Simulation summary

formula, space group, functional, result
ZrFe4Zn8, I4/mmm, DFT (r2SCAN), mean Bader charge (Zr) 1.54 e; mean Bader charge (Fe) -0.07 e; mean Bader charge (Zn) -0.16 e
Na10Be4Si4O17, P-43m, DFT (r2SCAN), mean Bader charge (Na) 0.88 e; mean Bader charge (Be) 1.75 e; mean Bader charge (Si) 3.30 e; mean Bader charge (O) -1.71 e
TiTa5Nb6, Immm, DFT (r2SCAN), mean Bader charge (Ti) 0.98 e; mean Bader charge (Ta) -0.20 e; mean Bader charge (Nb) 0.00 e
La3Rh8Bi, R3m, DFT (r2SCAN), mean Bader charge (La) 1.40 e; mean Bader charge (Rh) -0.57 e; mean Bader charge (Bi) 0.35 e
Mg5Pt6Ga, Immm, DFT (r2SCAN), mean Bader charge (Mg) 1.62 e; mean Bader charge (Pt) -1.47 e; mean Bader charge (Ga) 0.73 e
La4As3F, Cmmm, r2SCAN+rVV10, mean Bader charge (La) 1.56 e; mean Bader charge (As) -1.78 e; mean Bader charge (F) -0.91 e
Ag4Al5, C2/m, DFT (r2SCAN), mean Bader charge (Ag) -0.79 e; mean Bader charge (Al) 0.63 e
HfZr2As3, Immm, DFT (r2SCAN), mean Bader charge (Hf) 1.76 e; mean Bader charge (Zr) 1.66 e; mean Bader charge (As) -1.69 e
BaZrO3, R-3, DFT (r2SCAN), mean Bader charge (Ba) 1.58 e; mean Bader charge (Zr) 2.61 e; mean Bader charge (O) -1.40 e
Cs2NaYbI6, Fm-3m, r2SCAN+rVV10, mean Bader charge (Cs) 0.86 e; mean Bader charge (Na) 0.86 e; mean Bader charge (Yb) 1.78 e; mean Bader charge (I) -0.73 e
MnPtTe4, C2/m, r2SCAN+rVV10, mean Bader charge (Mn) 0.85 e; mean Bader charge (Pt) -0.41 e; mean Bader charge (Te) -0.11 e
Na2Pt(SeO3)2, C2/m, DFT (r2SCAN), mean Bader charge (Na) 0.89 e; mean Bader charge (Pt) 0.93 e; mean Bader charge (Se) 2.00 e; mean Bader charge (O) -1.12 e